DFT results

r2SCAN+rVV10 predicts that CrPSe3S (space group C2/m) has a rms displacement along one axis at 298 K (Cr) of 0.098 Å, a rms displacement along one axis at 298 K (P) of 0.100 Å, a rms displacement along one axis at 298 K (Se) of 0.116 Å and a rms displacement along one axis at 298 K (S) of 0.103 Å. r²SCAN gives NH$_4$B$_3$O$_5$ (space group #15) a rms displacement along one axis at 298 K (N) of 0.117 Å, a rms displacement along one axis at 298 K (H) of 0.186 Å, a rms displacement along one axis at 298 K (B) of 0.075 Å and a rms displacement along one axis at 298 K (O) of 0.086 Å. r²SCAN predicts that cubic In$_2$O$_3$ has a rms displacement along one axis at 298 K (In) of 0.064 Å and a rms displacement along one axis at 298 K (O) of 0.074 Å. r2SCAN+rVV10 gives YbCsS$_2$ (space group #166) a rms displacement along one axis at 298 K (Cs) of 0.125 Å, a rms displacement along one axis at 298 K (Yb) of 0.085 Å and a rms displacement along one axis at 298 K (S) of 0.093 Å. r2SCAN+rVV10 predicts that VTl$_3$Se$_4$ (space group #217) has a rms displacement along one axis at 298 K (Tl) of 0.235 Å, a rms displacement along one axis at 298 K (V) of 0.120 Å and a rms displacement along one axis at 298 K (Se) of 0.163 Å. r2SCAN+rVV10 gives AgScPo$_2$ (space group #164) a rms displacement along one axis at 298 K (Sc) of 0.117 Å, a rms displacement along one axis at 298 K (Ag) of 0.164 Å and a rms displacement along one axis at 298 K (Po) of 0.108 Å. r2SCAN+U gives VCrO$_3$ (space group #161) a rms displacement along one axis at 298 K (Cr) of 0.054 Å, a rms displacement along one axis at 298 K (V) of 0.056 Å and a rms displacement along one axis at 298 K (O) of 0.065 Å. r²SCAN predicts that L-Mg$_2$NF has a rms displacement along one axis at 298 K (Mg) of 0.073 Å, a rms displacement along one axis at 298 K (N) of 0.067 Å and a rms displacement along one axis at 298 K (F) of 0.111 Å. r²SCAN gives Pr$_4$Na$_5$Ge$_4$O$_{16}$F (space group #82) a rms displacement along one axis at 298 K (Na) of 0.141 Å, a rms displacement along one axis at 298 K (Pr) of 0.074 Å, a rms displacement along one axis at 298 K (Ge) of 0.074 Å, a rms displacement along one axis at 298 K (O) of 0.102 Å and a rms displacement along one axis at 298 K (F) of 0.116 Å. r2SCAN+rVV10 predicts that CsKCa2Sb2 (space group P4mm) has a rms displacement along one axis at 298 K (Cs) of 0.169 Å, a rms displacement along one axis at 298 K (K) of 0.228 Å, a rms displacement along one axis at 298 K (Ca) of 0.129 Å and a rms displacement along one axis at 298 K (Sb) of 0.129 Å. r2SCAN+U gives SnMnBaF$_6$ (space group #143) a rms displacement along one axis at 298 K (Ba) of 0.107 Å, a rms displacement along one axis at 298 K (Mn) of 0.111 Å, a rms displacement along one axis at 298 K (Sn) of 0.110 Å and a rms displacement along one axis at 298 K (F) of 0.139 Å. r2SCAN+U predicts that CoPdF6 (space group R-3) has a rms displacement along one axis at 298 K (Co) of 0.081 Å, a rms displacement along one axis at 298 K (Pd) of 0.073 Å and a rms displacement along one axis at 298 K (F) of 0.106 Å. r²SCAN gives KPF$_6$ (space group #148) a rms displacement along one axis at 298 K (K) of 0.158 Å, a rms displacement along one axis at 298 K (P) of 0.126 Å and a rms displacement along one axis at 298 K (F) of 0.167 Å. r2SCAN+U gives MgCoSiO4 (space group Pnma) a rms displacement along one axis at 298 K (Mg) of 0.073 Å, a rms displacement along one axis at 298 K (Co) of 0.071 Å, a rms displacement along one axis at 298 K (Si) of 0.060 Å and a rms displacement along one axis at 298 K (O) of 0.074 Å. r²SCAN predicts that CuYS$_2$ (space group #156) has a rms displacement along one axis at 298 K (Y) of 0.084 Å, a rms displacement along one axis at 298 K (Cu) of 0.120 Å and a rms displacement along one axis at 298 K (S) of 0.085 Å. r²SCAN predicts that SrMg5P4 (space group P-3m1) has a rms displacement along one axis at 298 K (Sr) of 0.089 Å, a rms displacement along one axis at 298 K (Mg) of 0.105 Å and a rms displacement along one axis at 298 K (P) of 0.088 Å.